an Al vacancy near the interface of Si3N4 on the polar faces of Al0.25Ga0.75N, 5.8 Å into the Al0.25Ga0.75N from interface 1, the metal face, (0001), of Al0.25Ga0.75N against Si3N4, at a site bonded to 4 N | TASK (remark: one site in one model; a metastable level in HSE06; the defect moves or rebonds away from this site; the same calculation in HSE06 missed its lab check) | Fermi level position above the Al0.25Ga0.75N VBM where the stable charge state changes between +3 and +2 0.78 eV